Within DFT (r2SCAN), the neutral Vac_Fe defect in Pd₃Fe in No. 139 (32-site supercell, μ_Fe at the Fe-rich limit) (remark: doubtful: it includes the strain energy of another functional's geometry) is found to have a defect formation energy of 1.84 eV.
A neutral Ti vacancy (site 1 of 2) in Ti3Ir in Immm (36-atom cell, Ti-rich) was studied in hybrid DFT (HSE06) (remark: doubtful: it includes the strain energy of another functional's geometry), where its defect formation energy equals 3.75 eV.
The neutral Nᵢ defect in ScGe₃ in No. 63 (32-site supercell, μ_Sc at the Sc-rich limit) was studied in PET-OMat-S (machine-learned potential), where its defect formation energy equals 0.37 eV.
Within hybrid DFT (HSE06), a neutral La vacancy in La4RhPd in P4/mcc (24-atom cell, from the pure elements) (remark: doubtful: it includes the strain energy of another functional's geometry) is found to have a defect formation energy of 1.10 eV.
Within DFT-PBEsol, the neutral Vac_Se defect (site 2 of 3) in La₃PSe₂ in No. 12 (36-atom cell, chemical potentials of the pure elements) is found to have a defect formation energy of 4.59 eV.
The neutral Hᵢ defect in GaIn₅TeSe₅ in No. 156 (36-atom cell, chemical potentials of the pure elements) was studied in BEEF-vdW (remark: doubtful: it includes the strain energy of another functional's geometry), where its defect formation energy equals 1.93 eV.
Within DFT (r2SCAN), the neutral Pt_Ag defect in Bi₆AgPt in No. 148 (32-atom cell, chemical potentials of the pure elements) is found to have a defect formation energy of -1.17 eV.
The neutral Vac_Y defect (site 2 of 4) in Y₈C₄Bi in No. 12 (26-atom cell, chemical potentials of the pure elements) was studied in DFT (r2SCAN), where its defect formation energy equals 2.69 eV.
Within DFT-PBEsol, the neutral Au_Pd defect in AuPdZr₄ in No. 123 (24-atom cell, chemical potentials of the pure elements) is found to have a defect formation energy of 0.25 eV.
The neutral Sc_Al defect in AlGaScN₃ in No. 36 (24-atom cell, chemical potentials of the pure elements) was studied in optB86b-vdW (remark: doubtful: it includes the strain energy of another functional's geometry), where its defect formation energy equals -0.01 eV.
Within hybrid DFT (HSE06), the neutral Vac_Mg defect (next to 3 S and 1 Se) in Cd₅Mg₃S₆Se₂ in No. 8 (32-atom cell, chemical potentials of the pure elements) (remark: doubtful: it includes the strain energy of another functional's geometry) is found to have a defect formation energy of 6.73 eV.
The neutral Va_Fe defect in wolframite-type iron vanadate in No. 13 (24-atom cell, chemical potentials of the pure elements) was studied in r²SCAN+rVV10 (remark: not the ground state; doubtful: it includes the strain energy of another functional's geometry), where its defect formation energy equals 6.40 eV.
The neutral In_Sb defect (site 1 of 2) in In₂PSb in No. 1 (32-atom cell, chemical potentials of the pure elements) was studied in PET-MAD-S 1.6 (machine-learned potential), where its defect formation energy equals 1.46 eV.
Within r²SCAN+SOC, the neutral Agᵢ defect in Ag₂Au₃ in No. 83 (30-site supercell, μ_Au at the Au-rich limit) (remark: doubtful: it includes the strain energy of another functional's geometry) is found to have a defect formation energy of 3.52 eV.
Within DFT-PBEsol, the neutral Zr_Mo defect in MoZrHfN₃ in No. 186 (48-atom cell, chemical potentials of the pure elements) is found to have a defect formation energy of -4.14 eV.
Within vdW-DF3-opt1, a neutral C interstitial in Y4PdS2 in Cmcm (28-atom cell, from the pure elements) (remark: doubtful: it includes the strain energy of another functional's geometry) is found to have a defect formation energy of -0.04 eV.